Pt2HfSSe5 (Cm) was studied in rev-vdW-DF2, where its formation energy from the elements equals -0.7 eV/atom.
Within optB88-vdW, LiNbRhTl (F-43m) is found to have a formation energy from the elements of -0.2 eV/atom.
ScCa2BaO4F (I4/mcm) was studied in r2SCAN, where its formation energy from the elements equals -3.4 eV/atom.
Within HSE06, CdAu2SiSeTe3 (P1) (remark: doubtful: it includes the strain energy of another functional's geometry) is found to have a formation energy from the elements of -0.2 eV/atom.
Within TM, W2TiMoTe8 (Pmm2) (remark: doubtful: it includes the strain energy of another functional's geometry) is found to have a formation energy from the elements of -0.3 eV/atom.
Within BEEF-vdW, ZnS (P3m1) (remark: doubtful: it includes the strain energy of another functional's geometry) is found to have a formation energy from the elements of -0.9 eV/atom. As measured, ZnS (zincblende, F-43m) has a formation enthalpy of -1.068 eV/atom (298.15 K).
Ga4CdSb4Se (R3m) was studied in PET-MAD-S 1.6 (machine-learned potential), where its formation energy from the elements equals -0.3 eV/atom.
Within TM, HgSbAs (R3m) (remark: doubtful: it includes the strain energy of another functional's geometry) is found to have a formation energy from the elements of 0.1 eV/atom.
PbGeS3 (P-31m) was studied in vdW-DF3-opt1 (remark: doubtful: it includes the strain energy of another functional's geometry), where its formation energy from the elements equals -0.4 eV/atom.
Ga5NiLu (P4/mmm) was studied in SevenNet-0 (machine-learned potential), where its formation energy from the elements equals -0.5 eV/atom.
Within r2SCAN, Li5HF4 (C2/m) is found to have a formation energy from the elements of -2.7 eV/atom.
SnPb4Se3Te2 (R-3m) was studied in HSE06, where its formation energy from the elements equals -0.5 eV/atom.
Cu2AgRbH4 (F-43m) was studied in HSE06, where its formation energy from the elements equals 0.2 eV/atom.
Within WC, Ca5Au4Pb (P4/mmm) (remark: doubtful: it includes the strain energy of another functional's geometry) is found to have a formation energy from the elements of -0.7 eV/atom.
V2HfN (P4/nmm) was studied in HSE06, where its formation energy from the elements equals -0.9 eV/atom.
Within optB88-vdW, MoWNbTe6 (Cm) (remark: doubtful: it includes the strain energy of another functional's geometry) is found to have a formation energy from the elements of -0.2 eV/atom.
Sc5Sb4S (I4/mmm) was studied in PBEsol, where its formation energy from the elements equals -1.2 eV/atom.
WRuNi2Ge2 (P4mm) was studied in optPBE-vdW (remark: doubtful: it includes the strain energy of another functional's geometry), where its formation energy from the elements equals 0.1 eV/atom.
SnLa2Br2 (R-3m) was studied in PET-OMAD-S+D3(BJ) (machine-learned potential), where its formation energy from the elements equals -1.4 eV/atom.
HgSnPb3Se5 (R3m) was studied in LDA, where its formation energy from the elements equals -0.5 eV/atom.
Within PET-OMAD-S (machine-learned potential), Ga5Pt2 (R-3m) is found to have a formation energy from the elements of -0.5 eV/atom.
Within PBEsol, Al2NiDy (Cmcm) is found to have a formation energy from the elements of -0.6 eV/atom.
Within MS2, Pt3Ni (P4/nmm) (remark: doubtful: it includes the strain energy of another functional's geometry) is found to have a formation energy from the elements of 0.0 eV/atom.
Pd5P (C2/m) was studied in r2SCAN, where its formation energy from the elements equals -0.3 eV/atom.
Au3BaSi (P4/nmm) was studied in SevenNet-0 (machine-learned potential), where its formation energy from the elements equals -0.6 eV/atom.
Within PET-OMat-S (machine-learned potential), MoVB2 (Cc) is found to have a formation energy from the elements of -0.7 eV/atom.
Within PET-OMat-S (machine-learned potential), Zn2Mg2Se3Te (P3m1) is found to have a formation energy from the elements of -0.9 eV/atom.
SbSeCl (P6_3mc) was studied in MS1 (remark: doubtful: it includes the strain energy of another functional's geometry), where its formation energy from the elements equals -0.5 eV/atom.
Ge2In2S5 (P-3m1) was studied in r2SCAN (remark: doubtful: it includes the strain energy of another functional's geometry), where its formation energy from the elements equals -0.5 eV/atom.
CuAgPdS4 (Imma) was studied in r2SCAN (remark: doubtful: two programs disagree under PBEsol), where its formation energy from the elements equals -0.2 eV/atom.
Co3Pt2Si4 (P3m1) was studied in WC (remark: doubtful: it includes the strain energy of another functional's geometry), where its formation energy from the elements equals -0.3 eV/atom.
Within LDA, BiAlS (C2/m) (remark: doubtful: it includes the strain energy of another functional's geometry) is found to have a formation energy from the elements of -0.6 eV/atom.